Nb6FeBi2 [P-62m], -3% biaxial strain in the (11-20) plane by r²SCAN+rVV10+SOC -> mean density of states in a window of roughly ±0.2 eV centred on EF 0.706 states/eV per atom